Calculated properties

We ran rev-vdW-DF2 on an ordered monolayer of the silanetriol C10H7F17O3Si (O-H* + R-Si(OH)3 → O-Si(OH)2R* + H2O, R = 1H,1H,2H,2H-perfluorodecyl) on hydroxylated wurtzite ZnO(0001), with 5.6 bridging OH per nm² (2.77 molecules per nm², 1 per cell) (remark: not checked against measurements; the polar slab has an unscreened field; the silanes aren't cross-linked; protons moved, so the layer isn't quite the equation's product; includes a rearrangement of the surface) and found that its reaction energy per molecule relative to the uncoated surface and gas-phase molecules (negative = favorable) is -2.54 eV and its monolayer formation energy per unit area from the uncoated surface and the gas (negative if favourable) is -7.1 eV/nm².
We ran HSE06 on r2SCAN+rVV10 geometries on vacancy-compensated Gd-doped Pca2₁ HfO2, Gd on 6.25% of cation sites and vacancies on 1.56% of O sites ((111) film with εxx = εyy = -3% in the film plane, one Hf30Gd2O63 SQS supercell, homogeneous reversal, former spacer layers carrying the polarization afterwards and former polar layers acting as spacers) (remark: 4f levels left out) and found that its computed electronic band gap (at the transition state) is 5.1 eV.
We ran r2SCAN+rVV10 on a loss peak (mostly the O-H stretch of hydrogen-bonded OH bonded to Si) in the infrared difference spectrum (after less before, reacting groups only, field normal to the surface, 20 cm-1 line width) of the step O-H* + HfCl4 → O-HfCl3* + HCl on (0001) face of beta-Si3N4 carrying 6.0 OH sites and 6.0 NH sites per nm² (in-plane cell area of 1.5 nm²) (remark: such values missed their lab check in r2SCAN+rVV10; the product may have lower forms) and found that its harmonic vibrational frequency is 3602 cm^-1.
We ran ωB97M-V/SMD//B3LYP-D4 on hydrolytic Si–N scission by the acid H3O⁺(aq) in a SiF3-N(SiH3)2 cluster representing silicon nitride (1 M etchant, 4 more waters treated explicitly, associative channel) (remark: this method missed its lab check; probably too high, as the hydronium must stay beside the bond; ωB97M-V's Si-N barriers are far below those from measured etch rates) and found that its in vacuo electronic energy contribution to the free energy of activation at 25 °C is 42.8 kJ mol⁻¹, its continuum solvation term of the activation Gibbs energy ΔG‡ at 25 °C is -43.1 kJ mol⁻¹, its zero-point energy contribution to the Gibbs free energy of activation at 25 °C is -3.4 kJ mol⁻¹, its thermal enthalpy component of the free energy barrier at 25 °C is -2.5 kJ mol⁻¹ and its entropy term (-TΔS) of the free energy barrier at 25 °C is 60.1 kJ mol⁻¹.
When a defect pair of substitutional Lu on the Hf site and substitutional Lu on the Hf site in monoclinic HfO2 (overall spin moment 1 μB when the defect charge is -1, 0 μB when it is -2, metastable arrangement when it is -2) is calculated with HISS (remark: one charge is never the lowest (negative U); the pair isn't bound at some charges), the offset ΔQ of the potential energy curve minima for charge states -1 and -2 is 3.62 amu^½ Å and the largest single-atom relaxation between charge states -1 and -2 is 0.19 angstrom.
We ran harmonic transition-state theory on optB88-vdW//rev-vdW-DF2 on the reaction Mo(CH2CHCH2)Cp(CO)2* → Mo(CH2CHCH2)Cp(CO)* + CO* on Mo(321) precovered with 10.8 O per nm² (1.67 nm² cell) (remark: the same calculation in rev-vdW-DF2 missed its lab check on clean surfaces' barriers; the barrier may be far too high, as the path may not begin at the reactant's lowest pose; the saddle has no imaginary mode on a rigid slab; may be too fast, as any rise to the separated fragments isn't counted) and found that its log₁₀ of the reaction probability per gas-surface collision at 300 °C, without blocking by the layer is -13.1.
We ran r2SCAN+rVV10//rev-vdW-DF2 on the splitting of surface-bound SiH3N(CH3)2 into adsorbed SiH2N(CH3)2 and one hydrogen adatom on the silicon-terminated (111) face of C54-structure TiSi2 precovered with 8.8 extra silicon atoms per square nanometer (in-plane cell area 1.36 nm²) (remark: the same calculation in rev-vdW-DF2 missed its lab check on clean surfaces' barriers; it binds differently on the clean surface) and found that its difference in gas-referenced transition-state energy between the covered and clean surfaces (covered − clean) is 0.81 eV.
We ran optB88-vdW//rev-vdW-DF2 on the reaction Al(N(CH3)2)3Cl* → Al(N(CH3)2)2Cl* + N(CH3)2* on Al-terminated D023-ZrAl3(110) (remark: the same calculation in rev-vdW-DF2 missed its lab check) and found that its activation barrier relative to the adsorbed reactant is 0.38 eV.
When the gas-phase reaction AlMeCl2(SMe2) → AlMeCl2 + Me2S is calculated with a collision-limit estimate on CCSD(T)//PBE0-D3(BJ) (remark: not checked against measurements), the common logarithm of an upper bound on the high-pressure-limit rate constant in s⁻¹ at 200 °C is 7.5, the common logarithm of an upper bound on the high-pressure-limit rate constant in s⁻¹ at 300 °C is 9.4 and the common logarithm of an upper bound on the high-pressure-limit rate constant in s⁻¹ at 400 °C is 10.7.
We ran DD-PBE0 on HSE06 geometries on a defect pair of substitutional Ca on the Ga site and an O-site vacancy in monoclinic Ga2O3 (charge +3, spin 1, on the Ga site with 4 O at a mean 1.84 Å and the O site with 3 Ga at a mean 1.91 Å, about C1 symmetry, nucleus: Ga with 4 O at 1.83 to 1.85 Å, 3.32 Å from the atom with the most spin) (remark: the isotropic part lacks core polarization) and found that its Fermi contact term for ⁶⁹Ga is -14.3 MHz and its ⁶⁹Ga anisotropic hyperfine parameter b (A∥ = a + 2b) is 0.37 MHz.
We ran PBEsol on r2SCAN geometries on Fe migration by the vacancy mechanism in TaC in Fm-3m (on Ta's site, paired with a vacancy of Ta) (remark: not checked against measurements; activation energies built on it missed their lab check) and found that its migration barrier in all three dimensions is 4.43 eV and its energy of the highest solute–vacancy exchange transition state above the lowest-energy solute–vacancy pair is 1.67 eV.
When an O atom (bonded to 1 Ga and 3 Zn; 3.98 Å from the defect) at an O vacancy (charge 0; the missing O was bonded to 1 Ga and 2 Zn; nearest metals Ga at 1.5 Å, Zn at 1.8 Å, Zn at 2.1 Å, Ga at 2.8 Å and Ga at 3.3 Å) in amorphous Ga-Zn oxide (Ga:Zn = 1:1) is calculated with LAK on r2SCAN geometries (remark: such values missed their lab check; a learned potential made the glass), the ¹⁷O quadrupole coupling constant (C_Q) is 2.12 MHz.
We ran harmonic transition-state theory on optB88-vdW//rev-vdW-DF2 on the reaction CH2CC* → CHCC* + H* on Hf/N-terminated HfN(100) (remark: the same calculation in rev-vdW-DF2 missed its lab check on barriers) and found that its base-10 logarithm of the forward reaction rate constant in s⁻¹ at 200 °C is 1.4, its base-10 logarithm of the forward reaction rate constant in s⁻¹ at 300 °C is 3.4, its base-10 logarithm of the forward reaction rate constant in s⁻¹ at 400 °C is 4.9 and its log10 of the backward rate constant in site⁻¹ s⁻¹ at 300 °C and unit coverages is 4.8.
We ran r2SCAN+rVV10//rev-vdW-DF2 on the reaction CH3OH* → CH3* + OH* on Rh(111) precovered with 1.3 hfac per nm² (1.57 nm² cell, hfac: hexafluoroacetylacetonate) (remark: the same calculation in rev-vdW-DF2 missed its lab check on clean surfaces' barriers; the barrier may be too high, as the path starts above the reactants' lowest state; the slab's lower magnetic state isn't used) and found that its activation barrier relative to the adsorbed reactant is 2.26 eV, its reverse activation energy relative to the separately adsorbed products is 2.41 eV and its TS energy vs. gas-phase reactant is 0.92 eV.
When one H2 molecule on free-standing monolayer 1H-MoS2 with two neighbouring S vacancies in the upper face is calculated with RPBE-D3(0) on r2SCAN+rVV10 geometries (remark: r2SCAN+rVV10 missed its lab check on the few such cases measured; one such state, which may not be the lowest), the energy of the dissociatively chemisorbed state relative to the isolated molecule and sheet is -0.66 eV.
We ran r2SCAN with HSE06 band edges on substitutional F on the Se site in Zn7MgSe8 in F-43m (ordered alloy, 16e site, 3Zn+1Mg neighbours, mean bond 2.47 Å, F at -5.14 eV and Se at -1.7 eV relative to their elemental phases, under the growth that favours the defect most) (remark: not checked against measurements) and found that its formation energy E_f of the defect with charge +1 for a Fermi level at the top of the valence band is 0.37 eV, its formation energy E_f of the defect with charge -1 for a Fermi level at the top of the valence band is 4.52 eV and its defect formation energy with EF halfway between the VBM and CBM is 1.62 eV.
We ran r2SCAN+rVV10 on r2SCAN geometries on amorphous Si3N4 with one added Nb atom (net charge +1, Fermi energy at midgap, cell average over ground-state sites) (remark: not checked against measurements; a learned potential made the glass; the guest binds to a flaw of the glass in some cells) and found that its heat of solution relative to bulk Nb is 1.06 eV and its solution energy with a gas-phase Nb atom as reference is -5.70 eV.
When the gas-phase reaction RuF5 + HCl → RuClF4 + HF is calculated with ωB97X-D3(BJ), the ΔS of reaction at 1 bar and 298 K is -4.6 J/(mol K) and the ΔZPE_rxn is 4.2 kJ mol⁻¹.
When an N atom (in Cl3H2NTa; bonded to 2 H and Ta; accepting an H bond from N) of the adsorbed product of the step N-TaCl4* + NH2 → N-TaCl3(NH2)* + Cl (earlier: TaCl5 binds at N-H and loses Cl as HCl) on θ-TaN(0001), with a full layer of NH in the places of the next N (adsorption density 1.12 nm⁻²) is calculated with RPBE ΔSCF on r2SCAN+rVV10 geometries (remark: not checked against measurements; an idealized termination; the slab is probably too thin, so it may be 0.4 eV off; the product may have lower forms), the EB(N 1s) + Φ(adsorbate-free surface) − EB(N 1s of N bonded to 3 H in gas-phase NH3) is -4.84 eV.
We ran rev-vdW-DF2 on r2SCAN+rVV10 geometries on the reaction Te-O + HF → Te-F + H-O of one molecule with one Te-O bond in amorphous TeO2 (at one 1.84 Å bond picked for a low transition state and for a low product, with the attacked Te bonded to 3 O, and the leaving O to 1 Te) (remark: the same calculation in r2SCAN+rVV10 missed its lab check on reaction energies; a learned potential made the glass; the molecule splits at another bond first; the attacked bond doesn't fully break) and found that its reaction energy ΔE referenced to the isolated molecule and the bare glass, negative if favorable is -0.95 eV.
We ran DFT-r2SCAN on a defect pair of substitutional Y on the La site and an O-site vacancy in hexagonal La2O3 in P-3m1 (+2 charge state, on the oxygen site with 4 lanthanum neighbors between 2.37 and 2.45 Å) and found that its q_Bader(La) for one atom 4.9 Å from the defect center is 2.09 e and its q_Bader(O) for one atom 4.9 Å from the defect center is -1.35 e.
When a C atom (in C4MoO4; bonded to O and Mo) of reacted Mo(CO)6 (split into C4MoO4 (on Ti), C (on Ti), O (on Ti) and CO (on Ti)) on adsorbate-free Ti (0001) facet (adsorption density 0.84 nm⁻²) is calculated with r2SCAN ΔSCF on r2SCAN+rVV10 geometries (remark: not checked against measurements; other products may be lower), the C 1s core-level shift (work function of the adsorbate-free surface added) with respect to C bound to O and Mo in gaseous molybdenum hexacarbonyl is -3.38 eV, the initial-state part of the C 1s shift (relative to C bonded to O and Mo in gaseous hexacarbonylmolybdenum, after adding the adsorbate-free surface's work function) is -0.63 eV and the final-state (screening) part of the C 1s shift (relative to C bonded to O and Mo in gaseous hexacarbonylmolybdenum, after adding the adsorbate-free surface's work function) is -2.75 eV.
When a bilayer of WSiGeN4 (N-Ge-N-W-N-Si-N from the bottom) on WSi2N4 in AbBcBbA BaAcAaB stacking (atomic planes listed from the bottom, A/B/C for anions, layers strained to share one in-plane unit cell) is calculated with r2SCAN+rVV10 (remark: not checked against measurements), the vdW gap d_vdW (atomic plane to atomic plane) is 2.840 angstrom, the potential step ΔV (upper minus lower vacuum) is 616.1 mV, the interlayer shear phonon frequency with the layers treated as rigid is 20.4 cm^-1, the out-of-plane rigid-layer mode frequency is 29.7 cm^-1 and the interlayer electron transfer (bottom to top) is -1.47 ×10¹² cm⁻².
We ran r2SCAN+rVV10//rev-vdW-DF2 on the reaction Pt(MeCp)(CH3)3(g) + 9 NH3(g) → Pt(s) + 9 HCN(g) + 17 H2(g) (remark: this method missed its lab check, putting depositions too far uphill) and found that its electronic contribution to the reaction energy is 21.48 eV, its reaction free energy at 200 °C with each gas at 1 bar is 7.85 eV, its reaction free energy at 300 °C with each gas at 1 bar is 5.80 eV and its reaction free energy at 400 °C with each gas at 1 bar is 3.70 eV.
We ran r2SCAN on HSE06 geometries on Au on Si's site next to Sn on Si's site in diamond cubic Si in Fd-3m (charge 0, spin 1/2, about Cs symmetry, nucleus: Si with 4 Si at 2.35 to 2.37 Å, 2.36 Å from the atom with the most spin, mean of 2 alike) and found that its Voronoi spin population of the atom is 0.035 electrons.
When an In atom (bonded to 6 O; 2.97 Å from the defect) at interstitial H (charge +1; as a hydroxyl; nearest metals Zn at 2.4 Å, Zn at 2.6 Å, Zn at 2.8 Å, Ga at 2.9 Å and In at 3.0 Å) in amorphous In-Ga-Zn oxide (In:Ga:Zn = 1:1:2) is calculated with HSE06 on r2SCAN geometries (remark: such values missed their lab check, which had only other elements; a learned potential made the glass; includes a lasting rearrangement of the glass), the C_Q(¹¹⁵In) is 245 MHz.
We ran DFT-r2SCAN on an O atom (bonded to 4 In; to 3 In without the defect; 3.82 Å from the defect) at interstitial H (charge +1; as a hydroxyl; nearest metals Ga at 2.3 Å, Ga at 2.6 Å, In at 2.7 Å, Zn at 3.2 Å and In at 3.2 Å) in a-In–Ga–Zn–O with cation ratio In:Ga:Zn = 4:1:1 (remark: not checked against measurements; a learned potential made the glass; without the cell's charged background, about 0.2 eV higher per unit of positive charge; with the core hole its sign may differ) and found that its ΔEB(O 1s, initial state) with respect to the pristine-film O average is -0.18 eV and its defect-induced initial-state shift in the O 1s binding energy of the same atom is 0.49 eV.
When the Ru interstitial in rock-salt PbSe in Fm-3m is calculated with r2SCAN+rVV10, the Ru–Se nearest-neighbour bond length for charge 0 is 2.48 angstrom.
We ran DFT-HSE06 on substitutional Na on the Be site in wurtzite BeO in P6_3mc (remark: a lower state may be missing; not checked against measurements) and found that its ZPL of the conduction-band-to-defect transition (initial charge state 0) is 8.47 eV, its Franck–Condon shift for electron capture at charge 0 is 1.33 eV, its ⟨ħω⟩ (e⁻ capture, initial q = 0) is 108 meV, its Huang–Rhys factor (lower bound) for electron capture in the 0 charge state is 12.3, its classical electron capture barrier ΔEb (initial charge 0) is 9.58 eV and its photoluminescence peak energy for radiative recombination of a conduction-band electron with the defect in charge state 0 is 7.14 eV.
We ran r2SCAN+rVV10 on a C atom (in C4H10AlO3; bonded to 2 H, C and Al; one of 2 alike) of the adsorbed product of the step O-AlEt2* + O3 → O-AlEt(CH2CH2-OOOH)* (earlier: AlEt3 monomer binds at O-H and loses Et as C2H6) on α-cristobalite SiO2(101) with 4.9 single silanols per nm² (coverage 0.61 per nm²) (remark: the product may have lower forms) and found that its internuclear distance of the carbon-hydrogen bond is 1.10 angstrom, its bonded C–C distance is 1.54 angstrom, its internuclear distance of the carbon-aluminum bond is 1.96 angstrom and its height relative to the topmost heavy atom of the surface before adsorption is 1.7 angstrom.
We ran optB88-vdW//rev-vdW-DF2 on the transfer of one hydrogen atom from H2O* to the surface, leaving OH*, on Ir(111) initially covered with 1.9 Cp rings/nm² (in-plane cell area 1.61 nm²) (remark: the same calculation in rev-vdW-DF2 missed its lab check on clean surfaces' barriers; the layer has a lower arrangement that the search missed; counts from the reactant's rearranged layer; the top may be too high, as its layer is in a higher form than the reactant's; it binds differently on the clean surface; the clean surface's cell may differ in width) and found that its difference in gas-referenced transition-state energy between the covered and clean surfaces (covered − clean) is 0.07 eV.
When H grain-boundary diffusion in fcc Cu along the Σ5 (310)[001] symmetric tilt boundary is calculated with DFT-r2SCAN (remark: this method missed its lab check), the Q ∥ [001] (incl. any defect formation) is 0.19 eV, the Q ∥ [1-30] (incl. any defect formation) is 0.22 eV, the activation energy in the easiest direction minus the bulk value is -0.17 eV and the lowest grain-boundary diffusion activation energy relative to bulk, including the segregation energy is -0.40 eV.